First-principles data

- cobalt disilicide [Fm-3m, cubic], cleavage through a sheet of W on Co sites in the (111) plane, fluorite-type structure, 2.05 W per nm² or 1 per 4 primitive cells of the plane, neutral cell, cut between atomic planes 1.53 Å apart, with Si outermost on both sides: PBEsol on rescaled r²SCAN geometries (remark: not checked against measurements) change in unrelaxed cleavage energy per W atom with respect to the pristine crystal -0.27 eV, maximum traction under rigid separation (estimated at the r2SCAN peak-traction opening) 28.4 GPa, relative change in maximum cleavage stress with respect to the pristine crystal, estimated at the separation where the r²SCAN traction peaks -2.7 %